Computed values

trigonal YMgCo2Ge2 [P-3m1] by r²SCAN → yttrium 4d occupation number per atom 2.2, band center ε_4d − EF of occupied Y states -2.39 eV, cobalt 3d occupation number per atom 8.0, band center ε_3d − EF of occupied Co states -1.84 eV, germanium 4s occupation number per atom 1.5, band center ε_4s − EF of occupied Ge states -9.25 eV
La2Ni2O5 [C2/c] by r2SCAN+U → lanthanum 5d occupation number per atom 1.2, occupied La 5d band centre relative to the VBM -3.10 eV, lanthanum 4f occupation number per atom 0.2, occupied La 4f band centre relative to the VBM -2.15 eV, nickel 3d occupation number per atom 8.3, occupied Ni 3d band centre relative to the VBM -2.40 eV
hexagonal ScPt3Ga2 [P63/mmc] by r²SCAN → gallium 4p occupation number per atom 2.3, band center ε_4p − EF of occupied Ga states -4.33 eV
K2LiCrSe4 [Fddd] by r2SCAN+rVV10 → potassium 3p occupation number per atom 6.0, band center ε_3p − EF of occupied K states -13.70 eV, chromium 3d occupation number per atom 5.0, band center ε_3d − EF of occupied Cr states -2.65 eV, selenium 4p occupation number per atom 4.7, band center ε_4p − EF of occupied Se states -2.23 eV
monoclinic Cu3Ag2Zn4 [C2/m] by r²SCAN → copper 3d occupation number per atom 9.8, band center ε_3d − EF of occupied Cu states -3.13 eV, silver 4d occupation number per atom 9.8, band center ε_4d − EF of occupied Ag states -5.64 eV, zinc 3d occupation number per atom 10, band center ε_3d − EF of occupied Zn states -7.82 eV
CeIrPtSi2 [P4/nmm] by r²SCAN → cerium 5d occupation number per atom 2.4, band center ε_5d − EF of occupied Ce states -3.08 eV, cerium 4f occupation number per atom 1.1, band center ε_4f − EF of occupied Ce states -0.57 eV, iridium 5d occupation number per atom 8.0, band center ε_5d − EF of occupied Ir states -3.58 eV
triclinic C20H20N4O18Tb2 [P-1] by r2SCAN+rVV10 → nitrogen 2p occupation number per atom 3.7, occupied N 2p band centre relative to the VBM -5.10 eV, hydrogen 1s occupation number per atom 0.5, occupied H 1s band centre relative to the VBM -7.04 eV, terbium 5d occupation number per atom 1.2, occupied Tb 5d band centre relative to the VBM -4.65 eV
orthorhombic Ba2NdInS5 [Cmc21] by r2SCAN+rVV10 → barium 5p occupation number per atom 6.0, occupied Ba 5p band centre relative to the VBM -11.63 eV, neodymium 5d occupation number per atom 1.8, indium 5s occupation number per atom 0.9, occupied In 5s band centre relative to the VBM -5.99 eV, indium 5p occupation number per atom 1.6
TbRu2Ge2 [I4/mmm] by r²SCAN → germanium 4p occupation number per atom 2.8, band center ε_4p − EF of occupied Ge states -3.55 eV
tetragonal Mg2Ni5ZnB2 [P4/mbm] by r²SCAN → nickel 3d occupation number per atom 8.9, band center ε_3d − EF of occupied Ni states -2.45 eV, zinc 3d occupation number per atom 9.9, band center ε_3d − EF of occupied Zn states -7.45 eV, boron 2p occupation number per atom 2.9, band center ε_2p − EF of occupied B states -4.66 eV
orthorhombic LaPt4Zn [Cmmm] by r²SCAN → zinc 3d occupation number per atom 10, band center ε_3d − EF of occupied Zn states -7.23 eV
orthorhombic PbZn2(BO3)2 [Pccn] by r²SCAN → lead 6s occupation number per atom 1.8, occupied Pb 6s band centre relative to the VBM -5.40 eV, lead 6p occupation number per atom 1.0, occupied Pb 6p band centre relative to the VBM -2.88 eV, zinc 3d occupation number per atom 9.9, occupied Zn 3d band centre relative to the VBM -4.24 eV
hexagonal Y2AgAuSe4 [P-6m2] by r2SCAN+rVV10 → silver 4d occupation number per atom 9.8, occupied Ag 4d band centre relative to the VBM -3.37 eV, yttrium 4d occupation number per atom 1.7, gold 5d occupation number per atom 9.6, occupied Au 5d band centre relative to the VBM -2.40 eV, selenium 4p occupation number per atom 4.8
tetragonal ScNiPdSi3 [I4/mmm] by r²SCAN → scandium 3d occupation number per atom 1.9, band center ε_3d − EF of occupied Sc states -2.24 eV, nickel 3d occupation number per atom 8.9, band center ε_3d − EF of occupied Ni states -3.10 eV, palladium 4d occupation number per atom 9.2, band center ε_4d − EF of occupied Pd states -4.25 eV
NaY(CO3)F2 [Pnma] by r²SCAN → yttrium 4d occupation number per atom 1.0, occupied Y 4d band centre relative to the VBM -3.72 eV, carbon 2p occupation number per atom 1.4, occupied C 2p band centre relative to the VBM -5.52 eV, oxygen 2p occupation number per atom 4.8, occupied O 2p band centre relative to the VBM -2.68 eV
AgGa2 [P4/mmm] by r²SCAN → silver 4d occupation number per atom 9.7, band center ε_4d − EF of occupied Ag states -5.67 eV, gallium 4s occupation number per atom 1.2, band center ε_4s − EF of occupied Ga states -6.40 eV, gallium 4p occupation number per atom 2.1, band center ε_4p − EF of occupied Ga states -3.74 eV
rhombohedral Na3CoIn3O8 [R-3m] by r2SCAN+U → oxygen 2p occupation number per atom 5.0, occupied O 2p band centre relative to the VBM -1.95 eV
tetragonal Sr2Pd5As2 [P4/mmm] by r²SCAN → palladium 4d occupation number per atom 9.4, band center ε_4d − EF of occupied Pd states -2.88 eV, arsenic 4s occupation number per atom 1.6, band center ε_4s − EF of occupied As states -11.62 eV, arsenic 4p occupation number per atom 3.8, band center ε_4p − EF of occupied As states -3.72 eV
tetragonal NbPd15Sn4 [P4/mmm] by r²SCAN → niobium 4d occupation number per atom 3.9, band center ε_4d − EF of occupied Nb states -3.63 eV, palladium 4d occupation number per atom 9.3, band center ε_4d − EF of occupied Pd states -3.25 eV, tin 5s occupation number per atom 1.4, band center ε_5s − EF of occupied Sn states -7.94 eV
cubic EuMgRuH6 [F-43m] by r²SCAN → hydrogen 1s occupation number per atom 1.2, occupied H 1s band centre relative to the VBM -5.71 eV
triclinic C6H12BO4N2Br [P1] by r2SCAN+rVV10 → carbon 2p occupation number per atom 2.6, occupied C 2p band centre relative to the VBM -5.08 eV, hydrogen 1s occupation number per atom 0.6, occupied H 1s band centre relative to the VBM -5.57 eV, boron 2p occupation number per atom 1.1, occupied B 2p band centre relative to the VBM -6.74 eV
rhombohedral PdPt2Cu6 [R-3m] by r²SCAN → palladium 4d occupation number per atom 9.5, band center ε_4d − EF of occupied Pd states -2.74 eV, platinum 5d occupation number per atom 9.2, band center ε_5d − EF of occupied Pt states -3.01 eV, copper 3d occupation number per atom 9.8, band center ε_3d − EF of occupied Cu states -2.54 eV
orthorhombic Cu2InSn [Pmm2] by r²SCAN → tin 5s occupation number per atom 1.6, band center ε_5s − EF of occupied Sn states -7.44 eV, tin 5p occupation number per atom 2.8, band center ε_5p − EF of occupied Sn states -3.43 eV
orthorhombic La2Pd5Au5 [Pmmm] by r²SCAN → lanthanum 5d occupation number per atom 1.8, band center ε_5d − EF of occupied La states -3.15 eV, lanthanum 4f occupation number per atom 0.2, band center ε_4f − EF of occupied La states -2.37 eV, palladium 4d occupation number per atom 9.4, band center ε_4d − EF of occupied Pd states -2.67 eV
monoclinic Cs2(H3PO4)(SeO4) [P21/c] by r²SCAN → cesium 5p occupation number per atom 6.0, occupied Cs 5p band centre relative to the VBM -5.32 eV, hydrogen 1s occupation number per atom 0.4, occupied H 1s band centre relative to the VBM -7.46 eV, phosphorus 3p occupation number per atom 1.1, occupied P 3p band centre relative to the VBM -5.28 eV
triclinic Co5(P2O7)4 [P-1] by r2SCAN+U → cobalt 3d occupation number per atom 6.8, occupied Co 3d band centre relative to the VBM -4.58 eV, phosphorus 3p occupation number per atom 1.1, occupied P 3p band centre relative to the VBM -5.89 eV, oxygen 2p occupation number per atom 5.0, occupied O 2p band centre relative to the VBM -3.57 eV
rhombohedral YTi6Ge4 [R-3m] by r²SCAN → germanium 4p occupation number per atom 3.2, band center ε_4p − EF of occupied Ge states -2.87 eV
TlCuTcF6 [P312] by r²SCAN → thallium 6s occupation number per atom 1.9, occupied Tl 6s band centre relative to the VBM -4.62 eV, thallium 6p occupation number per atom 0.3, occupied Tl 6p band centre relative to the VBM -6.64 eV, copper 3d occupation number per atom 9.8, occupied Cu 3d band centre relative to the VBM -0.48 eV
delta-Ni2Al3 [P-3m1] by r²SCAN → nickel 3d occupation number per atom 8.9, band center ε_3d − EF of occupied Ni states -2.41 eV, aluminum 3p occupation number per atom 2.3, band center ε_3p − EF of occupied Al states -3.82 eV
InVSbO6 [C2/c] by r2SCAN+U → indium 5s occupation number per atom 0.5, occupied In 5s band centre relative to the VBM -6.24 eV, indium 5p occupation number per atom 0.7, occupied In 5p band centre relative to the VBM -4.70 eV, vanadium 3d occupation number per atom 2.9, occupied V 3d band centre relative to the VBM -3.37 eV
monoclinic Ba2AlF7 [C2/c] by r²SCAN → barium 5p occupation number per atom 5.9, occupied Ba 5p band centre relative to the VBM -8.45 eV, aluminum 3p occupation number per atom 0.5, occupied Al 3p band centre relative to the VBM -2.99 eV, fluorine 2p occupation number per atom 5.8, occupied F 2p band centre relative to the VBM -1.49 eV
orthorhombic NiSeCl [Pmmn] by r2SCAN+rVV10 → nickel 3d occupation number per atom 8.5, band center ε_3d − EF of occupied Ni states -2.64 eV, selenium 4p occupation number per atom 4.3, band center ε_4p − EF of occupied Se states -3.83 eV, chlorine 3p occupation number per atom 5.4, band center ε_3p − EF of occupied Cl states -3.88 eV